Task: estimate the ωB97M-V//ωB97X-D3(BJ) result for gas-phase negative ion formation via e⁻ + SnCl(NH2)2 → Sn(NH2)2 + Cl⁻ (remark: not checked against measurements).
Answer: minimum energy thermochemically required for the reaction at 0 K -1.52 eV

Task: estimate the r²SCAN-D4//ωB97X-D3(BJ) result for the gas-phase dissociative electron attachment e⁻ + SiMe2(OMe)2 → SiMe(OMe)2 + CH3⁻ (remark: not checked against measurements).
Answer: minimum energy thermochemically required for the reaction at 0 K 3.88 eV

Q: What does CCSD(T)//ωB97X-D3(BJ) give for the gas-phase dissociative ionization e⁻ + MoF2 → MoF⁺ + F + 2 e⁻ (remark: not checked against measurements)?
A: The minimum energy thermochemically required for the reaction at 0 K is 13.27 eV.

Task: estimate the CCSD(T)//ωB97X-D3(BJ) result for the gas-phase dissociative ionization e⁻ + nBuSH → CH3CH2CH2CHSH⁺ + H + 2 e⁻ (parent molecule: 1-butanethiol) (remark: not checked against measurements).
Answer: minimum energy thermochemically required for the reaction at 0 K 10.70 eV

Task: estimate the PBE0-D3(BJ)//ωB97X-D3(BJ) result for the electron-induced loss of a singly charged hydrogen cation from gas-phase GaH2Br leaving neutral GaHBr and 2 free electrons (remark: not checked against measurements).
Answer: minimum energy thermochemically required for the reaction at 0 K 16.78 eV

Q: What does r²SCAN-D4//ωB97X-D3(BJ) give for the electron-induced cleavage of a free Pb(OH)4 molecule into neutral Pb(OH)3, the OH⁺ fragment ion and 2 outgoing electrons (remark: not checked against measurements)?
A: The minimum energy thermochemically required for the reaction at 0 K is 15.24 eV.

Task: estimate the r²SCAN-D4//ωB97X-D3(BJ) result for the electron-induced dipolar dissociation of gaseous Co(SiCl3)(CO)4 into Co(CO)4⁺ and SiCl3⁻ (remark: not checked against measurements; the double hybrid and the other functionals disagree; a ground state's spin is unsure).
Answer: minimum energy thermochemically required for the reaction at 0 K 8.00 eV

Q: What does PBE0-D3(BJ)//ωB97X-D3(BJ) give for the gas-phase dissociative electron attachment e⁻ + InMe(OEt) → InMe⁻ + OEt (remark: not checked against measurements; a structure keeps a stray imaginary mode)?
A: The minimum energy thermochemically required for the reaction at 0 K is 1.52 eV.

Q: What does PBE0-D3(BJ)//ωB97X-D3(BJ) give for the gas-phase dissociative electron attachment e⁻ + AcOH → OAc⁻ + H (parent molecule: acetic acid) (remark: not checked against measurements)?
A: The minimum energy thermochemically required for the reaction at 0 K is 1.40 eV.

Task: estimate the ωB97M-V//ωB97X-D3(BJ) result for the gas-phase dissociative electron attachment e⁻ + GeMeI → GeI⁻ + CH3 (remark: not checked against measurements).
Answer: minimum energy thermochemically required for the reaction at 0 K 1.17 eV

Task: estimate the PBE0-D3(BJ)//ωB97X-D3(BJ) result for the gas-phase dissociative electron attachment e⁻ + Nb(NtBu)Cl2 → NbCl2 + NtBu⁻ (remark: not checked against measurements).
Answer: minimum energy thermochemically required for the reaction at 0 K 5.01 eV

Task: estimate the B2GP-PLYP-D3(BJ)//ωB97X-D3(BJ) result for the gas-phase dissociative electron attachment e⁻ + WOF4(NHMe2) → WF4(NHMe2) + O⁻ (remark: not checked against measurements).
Answer: minimum energy thermochemically required for the reaction at 0 K 6.10 eV

Q: What does CCSD(T)//ωB97X-D3(BJ) give for the formation of the ZnCl(C2H4)⁺/Cl⁻ ion pair in electron collisions with free ZnCl2(C2H4) molecules (remark: not checked against measurements)?
A: The minimum energy thermochemically required for the reaction at 0 K is 7.54 eV.

Q: What does CCSD(T)//ωB97X-D3(BJ) give for the gas-phase ion-pair formation e⁻ + HfF(NMe2) → Hf(NMe2)⁺ + F⁻ + e⁻ (remark: not checked against measurements; spin-contaminated)?
A: The minimum energy thermochemically required for the reaction at 0 K is 9.49 eV.

Q: What does r²SCAN-D4//ωB97X-D3(BJ) give for the gas-phase dissociative electron attachment e⁻ + RhBr3 → RhBr2 + Br⁻ (remark: not checked against measurements; a ground state's spin is unsure)?
A: The minimum energy thermochemically required for the reaction at 0 K is -1.33 eV.

Task: estimate the ωB97M-V//ωB97X-D3(BJ) result for the gas-phase ion-pair formation e⁻ + SiMe2(NMe2)2 → SiMe(NMe2)2⁺ + CH3⁻ + e⁻ (remark: not checked against measurements).
Answer: minimum energy thermochemically required for the reaction at 0 K 8.96 eV

Q: What does r²SCAN-D4//ωB97X-D3(BJ) give for the electron-induced cleavage of a free (CF3CO)2O molecule into neutral CF3C(O)OCO, the CF3⁺ fragment ion and 2 outgoing electrons (parent molecule: trifluoroacetic anhydride)?
A: The minimum energy thermochemically required for the reaction at 0 K is 12.60 eV.

Task: estimate the PBE0-D3(BJ)//ωB97X-D3(BJ) result for F-atom loss on electron ionization of gaseous CF2Cl2 (products: CFCl2⁺ + F + 2 e⁻).
Answer: minimum energy thermochemically required for the reaction at 0 K 12.96 eV

Task: estimate the B2GP-PLYP-D3(BJ)//ωB97X-D3(BJ) result for Cl-atom loss on electron ionization of gaseous BClBr (products: BBr⁺ + Cl + 2 e⁻) (remark: not checked against measurements).
Answer: minimum energy thermochemically required for the reaction at 0 K 13.10 eV

Task: estimate the B2GP-PLYP-D3(BJ)//ωB97X-D3(BJ) result for the gas-phase dissociative ionization e⁻ + 1-C4H8 → CH3CH2CHCH + H⁺ + 2 e⁻ (parent molecule: 1-butene) (remark: this method's mean absolute error is over its lab check's limit).
Answer: minimum energy thermochemically required for the reaction at 0 K 18.23 eV

Task: estimate the B2GP-PLYP-D3(BJ)//ωB97X-D3(BJ) result for the gas-phase dissociative electron attachment e⁻ + GeMeCl → GeMe⁻ + Cl (remark: not checked against measurements).
Answer: minimum energy thermochemically required for the reaction at 0 K 3.39 eV

Task: estimate the B2GP-PLYP-D3(BJ)//ωB97X-D3(BJ) result for the electron-induced loss of a singly charged hydrogen cation from gas-phase CF3CH2OH leaving neutral CF3CHOH and 2 free electrons (parent molecule: 2,2,2-trifluoroethanol) (remark: this method's mean absolute error is over its lab check's limit).
Answer: minimum energy thermochemically required for the reaction at 0 K 17.57 eV

Q: What does r²SCAN-D4//ωB97X-D3(BJ) give for the gas-phase dissociative ionization e⁻ + MoMeCl → MoCl⁺ + CH3 + 2 e⁻ (remark: not checked against measurements)?
A: The minimum energy thermochemically required for the reaction at 0 K is 10.53 eV.

Task: estimate the PBE0-D3(BJ)//ωB97X-D3(BJ) result for the electron-induced loss of a singly charged oxygen cation from gas-phase VOCl2 leaving neutral VCl2 and 2 free electrons (remark: not checked against measurements).
Answer: minimum energy thermochemically required for the reaction at 0 K 19.33 eV